Computed values

ZrMn2CoIr4Ga2 (#123)
functional: r2SCAN
net magnetic moment μ: 0.86 μB per atom

Rb3Cu2Cl9 (C2/c)
functional: HSE06
remark: the magnetic order is undecided
net magnetic moment μ: 0.00 μB per atom

Hf6FeSb2 (#189)
functional: r2SCAN
net magnetic moment μ: 0.00 μB per atom

SrMnGa2O6 (#15)
functional: r2SCAN+U
remark: the magnetic order is undecided
net magnetic moment μ: 0.30 μB per atom

cuprous oxide (Cu2O) (#224)
functional: r2SCAN+rVV10
net magnetic moment μ: 0.00 μB per atom

iron telluride (FeTe) (#13)
functional: r2SCAN
net magnetic moment μ: 0.00 μB per atom

Cr3BS6 (#62)
functional: r2SCAN+rVV10
net magnetic moment μ: 0.00 μB per atom

MnCoGe2 (#191)
functional: r2SCAN
net magnetic moment μ: 0.00 μB per atom

TiTa3C (P21/m)
functional: r2SCAN
net magnetic moment μ: 0.00 μB per atom

Al4Ge3 (#81)
functional: r2SCAN
net magnetic moment μ: 0.00 μB per atom

Mn2PtAl (I-4m2)
functional: r2SCAN
net magnetic moment μ: 0.00 μB per atom

TaIr (#11)
functional: r2SCAN
net magnetic moment μ: 0.00 μB per atom

ReB2-type manganese diboride
functional: r2SCAN
net magnetic moment μ: 0.00 μB per atom
observed: MnB2 (P6/mmm): saturation moment per atom 0.19 μB (per Mn atom, corrected for Mn3B4 impurity)

W3In (Cmcm)
functional: r2SCAN
net magnetic moment μ: 0.00 μB per atom

Co7Ge (Cmce)
functional: r2SCAN
net magnetic moment μ: 1.53 μB per atom

PbCu2O3 (Cmme)
functional: r2SCAN
net magnetic moment μ: 0.00 μB per atom

BaSrCrRuO6 (F-43m)
functional: r2SCAN
net magnetic moment μ: 0.00 μB per atom

GeTa2Te6 (#166)
functional: r2SCAN+rVV10
net magnetic moment μ: 0.00 μB per atom

Mg2ZrO4 (P2/c)
functional: r2SCAN
net magnetic moment μ: 0.00 μB per atom

Nb3Mn2Ge (I41/amd)
functional: r2SCAN
net magnetic moment μ: 0.00 μB per atom

Sr2Ge2Si (#132)
functional: r2SCAN
net magnetic moment μ: 0.00 μB per atom

Nb5Fe3 (#229)
functional: PBEsol
net magnetic moment μ: 0.20 μB per atom

Sr2Tc3O8 (#65)
functional: HSE06
net magnetic moment μ: 0.00 μB per atom

CaMn2GeN4 (Pm)
functional: r2SCAN
net magnetic moment μ: 0.00 μB per atom